First-principles data

interstitial C at the metastable form of the coincidence interface of Si-terminated NiSi2(111) with N-terminated TiN(111), Γ = 1/0.88 atoms/nm², 7:12 interface supercell, twisted by 10.9°, TiN lattice strained -2.8% and -2.8%
functional: r2SCAN meta-GGA
remark: not checked against measurements; an idealized interface, with no sites tried inside the TiN; the clean interface may be only metastable; the fracture surfaces are metastable; the conductor would break within itself first
surface segregation energy of an interstitial solute from bulk NiSi<sub>2</sub> onto the NiSi<sub>2</sub> fracture surface (< 0 when bound): -2.34 eV